Computed values

At the r2SCAN+rVV10 level, Na on Cd's site in zinc-blende CdTe (space group F-43m) shows a nearest-neighbour Na–Te distance, charge state 0 of 2.83 Å and a displacement of Na from the lattice site in charge state 0 of 0.22 Å.